DFT results

Within r²SCAN+rVV10, HgTl₃Cl₅ in Fm3̄m, cubic is found to have a formation energy of -0.99 eV per atom.